Calculated properties

crystal  symmetry  functional  remark  magnetic moment per atom [μB per atom]
CoAu3  P4/mmm  WC  not the ground state  0.5
CaNi4O8  R-3m  mBEEF  -  0.2
CoPtCu2  C2/m  r²SCAN  -  0.5
V2Co3Al  P4/mmm  HSE06  -  0.7